Computed values

Within r²SCAN, for the best-conducting or the mean polarisation, Sc3InO in Pm-3m is found to have a photon energy for an interband contribution of 1 to the imaginary permittivity (light polarized along the best-conducting direction or polarization-averaged) of 0.43 eV.

orthorhombic In2Cs3Sb2 in Immm was studied in r²SCAN+rVV10, for the best-conducting or the mean polarisation, where its photon energy for an interband contribution of 1 to the imaginary permittivity (light polarized along the best-conducting direction or polarization-averaged) equals 1.38 eV and its lowest plasmon resonance energy (max-conductivity or avg. polarization) equals 0.61 eV.

Within r²SCAN, for the best-conducting or the mean polarisation, hexagonal Rb3O in P6_3/mcm is found to have a photon energy for an interband contribution of 1 to the imaginary permittivity (light polarized along the best-conducting direction or polarization-averaged) of 1.49 eV and a lowest plasmon resonance energy (max-conductivity or avg. polarization) of 1.33 eV.

Within r²SCAN+rVV10, for the best-conducting or the mean polarisation, cubic PaC in Fm-3m is found to have a photon energy for an interband contribution of 1 to the imaginary permittivity (light polarized along the best-conducting direction or polarization-averaged) of 0.92 eV.

monoclinic Y3Sr2Te6 in C2/m was studied in r²SCAN+rVV10, for the best-conducting or the mean polarisation, where its photon energy for an interband contribution of 1 to the imaginary permittivity (light polarized along the best-conducting direction or polarization-averaged) equals 2.46 eV and its lowest plasmon resonance energy (max-conductivity or avg. polarization) equals 1.00 eV.

Within r²SCAN+rVV10, for the best-conducting or the mean polarisation, orthorhombic Hf2RbSe6 in Immm (wavelength: 633, thickness: 10) is found to have a photon energy for an interband contribution of 1 to the imaginary permittivity (light polarized along the best-conducting direction or polarization-averaged) of 1.51 eV.

rhombohedral GeAs3Se6 in R3 (wavelength: 2070, thickness: 10) was studied in r²SCAN, for the best-conducting or the mean polarisation, where its photon energy for an interband contribution of 1 to the imaginary permittivity (light polarized along the best-conducting direction or polarization-averaged) equals 0.43 eV.

Within r²SCAN, for the best-conducting or the mean polarisation, cubic RbB6 in Pm-3m is found to have a photon energy for an interband contribution of 1 to the imaginary permittivity (light polarized along the best-conducting direction or polarization-averaged) of 0.39 eV and a lowest plasmon resonance energy (max-conductivity or avg. polarization) of 1.99 eV.

AlB2-type ScB2 in P6/mmm was studied in r²SCAN, for the best-conducting or the mean polarisation, where its photon energy for an interband contribution of 1 to the imaginary permittivity (light polarized along the best-conducting direction or polarization-averaged) equals 1.24 eV and its lowest plasmon resonance energy (max-conductivity or avg. polarization) equals 1.40 eV.

Within r²SCAN, for the best-conducting or the mean polarisation, monoclinic Ta12K3O31 in Pm is found to have a photon energy for an interband contribution of 1 to the imaginary permittivity (light polarized along the best-conducting direction or polarization-averaged) of 3.62 eV and a lowest plasmon resonance energy (max-conductivity or avg. polarization) of 0.87 eV.

Within r²SCAN+rVV10, for the best-conducting or the mean polarisation, rhombohedral In3Se4 in R-3m is found to have a photon energy for an interband contribution of 1 to the imaginary permittivity (light polarized along the best-conducting direction or polarization-averaged) of 1.10 eV.